## O vacancy with added F near the interface of orthorhombic Hf0.5Zr0.5O2(100) on amorphous SiO2, 0.3 Å into the orthorhombic Hf0.5Zr0.5O2 from interface 1
TASK results
remark: one site in one model; shallow levels aren't counted
stable charge across the gap of orthorhombic Hf0.5Zr0.5O2: 1 e